Simulation summary

the reaction cyclo[C(CH3)N(CH3)SiN(CH3)]* → SiN(C(CH3)(NCH3))(CH3)* on Co(0001) by rev-vdW-DF2 => length of the breaking Si-N bond in the transition state 2.92 Å, transition-state imaginary-mode wavenumber with immobile slab atoms, sign dropped 91 cm-1, Q_ads^TS (Bader, net) -0.25 e, ΔE_ZPE‡ for the forward reaction -0.02 eV